Crystal  Symmetry  Functional  Result
Ga24NbB7N32  No. 1  DFT-r2SCAN  density 5.64 g/cm³; energy above competing phases 233 meV/atom; cohesive energy 4.84 eV/atom
MnRuAl2  No. 225  DFT-r2SCAN  density 6.42 g/cm³; energy above competing phases 38 meV/atom; cohesive energy 4.72 eV/atom; states at Fermi level 0.42 per eV per atom
Si4C4F  No. 164  r²SCAN+rVV10  density 3.11 g/cm³; energy above competing phases 61 meV/atom; cohesive energy 6.35 eV/atom
RbAlGeO4  Pna21  DFT-r2SCAN  density 3.65 g/cm³; energy above competing phases -24 meV/atom; cohesive energy 5.27 eV/atom
GaAlTiO5  Pnma  DFT-r2SCAN  density 4.02 g/cm³; energy above competing phases 72 meV/atom; cohesive energy 6.01 eV/atom
Li4ZnGe2Te3S4  No. 5  r²SCAN+rVV10  density 3.79 g/cm³; energy above competing phases 61 meV/atom; cohesive energy 3.37 eV/atom
Sc6IrO12  No. 148  DFT-r2SCAN  density 5.06 g/cm³; energy above competing phases 3 meV/atom; cohesive energy 6.62 eV/atom
Hf8Si8PSe3S4  No. 99  DFT-r2SCAN  density 8.24 g/cm³; energy above competing phases 16 meV/atom; cohesive energy 5.77 eV/atom; states at Fermi level 0.18 per eV per atom